| Formula | Symmetry | System | Functional | Remark | Result |
|---|---|---|---|---|---|
| (Ca, Zr) co-doped layered hexagonal AlN with 8.33% Ca and 8.33% Zr on the cation sites, layers held flat | - | clamped to the wurtzite phase's (0001) plane at -3% biaxial strain, one quasi-random Al40Ca4Zr4N48 cell | HSE06 on r2SCAN+rVV10 geometries | not checked against measurements | energy above the wurtzite film 573.6 meV per formula unit |
| amorphous gallium zinc oxide with an atomic Ga:Zn ratio of 1:1 | - | O atom (bonded to 2 Ga and 1 Zn at 1.84 to 2.07 Å), defect-free, quenched sample 4 | r2SCAN with semicore states | such values missed their lab check; a learned potential made the glass | ¹⁷O quadrupolar coupling constant C_Q 5.76 MHz |
| SiH2I adsorbed on an IrSi(011) slab (axes b < a < c), Si-terminated and precovered with 7.6 Si per nm² | - | 1.57 nm² cell | r2SCAN+rVV10//rev-vdW-DF2 | the same calculation in rev-vdW-DF2 missed its lab check on clean surfaces | formation energy taking SiH4(g), HI(g) and H2(g) as reference states -1.71 eV |
| an extra N atom in amorphous Mo2C | - | in one cell, at the highest saddle of the easiest endless path, with nearby atoms Mo 1.87, Mo 1.98, Mo 2.05 Å away, without zero-point energy | r2SCAN | not checked against measurements; a saddle's energy may be too low, if the glass itself settled; for H in metallic glasses such barriers are mostly above the measured ones; a learned potential made the glass | activation energy for permeation per atom relative to N2 gas 1.39 eV |
| amorphous In-Ga oxide (In:Ga = 1:5) | - | O atom (bonded to 2 In and 1 Ga; 3.50 Å from the defect) at an O vacancy (charge 0; the missing O was bonded to 1 In and 2 Ga; nearest metals Ga at 1.5 Å, Ga at 1.7 Å, In at 2.2 Å, Ga at 3.5 Å and Ga at 3.6 Å) | r2SCAN | such values missed their lab check; a learned potential made the glass | ¹⁷O quadrupolar coupling constant C_Q 6.01 MHz; quadrupolar asymmetry parameter η_Q 0.27 |
| rhombohedral BaTiO3 | R3m | interstitial Mo | r2SCAN | the guest may have taken a host atom's site | r_min(Mo–O), charge state q = +6 1.81 Å; r_min(Mo–O), charge state q = +5 1.82 Å; r_min(Mo–O), charge state q = +4 1.87 Å; r_min(Mo–O), charge state q = +3 1.92 Å |
| Al-O bond breaking by H3PO4(aq) in Al2O3 modeled as an Al(OH)F(H2O)-OAl(OH)2(H2O) cluster | - | 3 further explicit waters, etchant at 1 mol/L, a path on which the metal first binds the new group | ωB97M-V/SMD//B3LYP-D4 | this method missed its lab check; includes the metal's uptake of water; the metal may hold too few waters; forms with a further bridge, which can be much lower, were left out | ΔE_elec of the reactant complex vs. separated reactants -148.9 kJ/mol; electronic energy of the Al–O bond-forming first transition state with respect to the separated reactants -119.1 kJ/mol; reaction intermediate electronic energy (bond not yet cleaved, incoming non-water group coordinated to the metal, zero at infinitely separated reactants) -175.2 kJ/mol; electronic energy of TS2 (Al-O bond cleavage) relative to the separated reactants -115.6 kJ/mol; electronic energy of the product complex relative to the isolated reactants -162.6 kJ/mol |
| fluorinated (-111) surface of monoclinic ZrO2 with 18.0 F atoms per nm² | - | reaction Zr(N2H4)* + N2H4(g) → Zr(N2H4)2* at a top Zr atom (originally bonded to 6 F; already out on the surface, 6.4 Å from its lattice site), in a rebuilt form of the surface, 1.33 nm² cell | ωB97M-V//r2SCAN+rVV10 | not checked against measurements; a state may be metastable; includes a rearrangement of the surface; the surface has many rebuilt forms, and lower ones may exist; the surface is metastable, as it has a lower form | reaction energy ΔE for taking up the ligand -1.97 eV |